Cohesive energy, by material and method

rhombohedral BiI3 (R-3): measured: 1.62 eV per atom (heats of formation) | calculated: r²SCAN+rVV10 2.24 eV/atom; r2SCAN meta-GGA 2.05 eV/atom
CoBr2 (P-3m1): measured: 3.1 eV per atom; 2.99 eV per atom (heats of formation) | calculated: r²SCAN+rVV10 3.28 eV/atom; r2SCAN meta-GGA 3.11 eV/atom
corundum-type V2O3 (R-3c): measured: 6.21 eV per atom (heats of formation); 6.2 eV per atom (heat of atomization of crystalline solid) | calculated: r2SCAN meta-GGA 6.23 eV/atom; DFT (PBE) 6.3 eV/atom; r²SCAN+rVV10 6.39 eV/atom
klockmannite CuSe: measured: 603 kJ/mol, or 3.12 eV per atom (heats of formation) | calculated: r2SCAN meta-GGA 3.39 eV/atom; r²SCAN+rVV10 3.58 eV/atom; RPA, on the r²SCAN structure 3.01 eV/atom
rutile FeF2 (P42/mnm): measured: 4.29 eV per atom (heats of formation) | calculated: r2SCAN meta-GGA 4.51 eV/atom; DFT (PBE) 4.32 eV/atom; RPA, on the r²SCAN+U structure 4.29 eV/atom
NiAs-type CoSe (P63/mmc): measured: 721 kJ/mol, or 3.74 eV per atom (heats of formation) | calculated: r2SCAN meta-GGA 3.85 eV/atom; r²SCAN+rVV10 4.08 eV/atom
2H-MoTe2 (P63/mmc): measured: 4.05 eV per atom (heats of formation) | calculated: the RPA on formation and cohesion (on PBEsol's orbitals) 3.92 eV/atom; r2SCAN meta-GGA 3.69 eV/atom; DFT (PBE) 3.98 eV/atom
FeBr3 (R-3): measured: 2.64 eV per atom (heats of formation) | calculated: r²SCAN+rVV10 3.02 eV/atom; DFT (PBE) 2.71 eV/atom
TeO2 (P43212): measured: 241.8 kcal/mol, or 3.495 eV per atom; 3.57 eV per atom (heats of formation) | calculated: r²SCAN+rVV10 3.84 eV/atom
HfCl4 (P2/c): measured: 4.33 eV per atom (heats of formation) | calculated: r²SCAN+rVV10 4.56 eV/atom; r2SCAN meta-GGA 4.42 eV/atom
magnetite (Fe3O4) (Fd-3m): measured: 3364 kJ/mol, or 4.9808 eV per atom (298.15 K, atomisation enthalpy at 298 K); 5 eV per atom (heat of atomization of crystalline solid); 4.97 eV per atom | calculated: r2SCAN meta-GGA 5.26 eV/atom; DFT (PBE) 5.15 eV/atom; r²SCAN+rVV10 5.42 eV/atom
cubic VO: measured: 1195 kJ/mol, or 6.193 eV per atom (heats of formation); 6.1555 eV per atom (cubic, 0 K) | calculated: r²SCAN+rVV10 6.17 eV/atom; r2SCAN meta-GGA 5.97 eV/atom
Pa (I4/mmm): measured: 563 kJ/mol, or 5.84 eV per atom (sublimation enthalpy to atoms); 607 kJ/mol, or 6.29 eV per atom (enthalpy of atomisation at 298.15 K); 132 kcal/mol, or 5.72 eV per atom (enthalpy of atomization at 300 K) | calculated: r2SCAN meta-GGA 6.37 eV/atom
BiBr3 (P21/c): measured: 1.96 eV per atom (heats of formation) | calculated: r²SCAN+rVV10 2.55 eV/atom
gamma-CuI (F-43m): measured: 124.6 kcal/mol, or 2.702 eV per atom (298 K); 2.65 eV per atom | calculated: diffusion Monte Carlo on cohesion (with LDA's fixed nodes) 2.52 eV/atom; r²SCAN+rVV10 2.96 eV/atom; r2SCAN meta-GGA 2.77 eV/atom
B2O3-I (P3121): measured: 6.4718 eV per atom (hexagonal, 0 K) | calculated: DFT (PBE) 6.74 eV/atom